First-principles data

r²SCAN gives Rb₂Co₂NiS₄ (Fmmm) a unit-cell parameter a of 5.770 angstrom, a length of lattice vector b of 9.896 angstrom, a cell parameter along the c axis of 14.02 angstrom, a density of 3.949 g/cm3, an average nearest-neighbor distance of 2.468 angstrom and a shortest nearest-neighbor distance of 2.200 angstrom.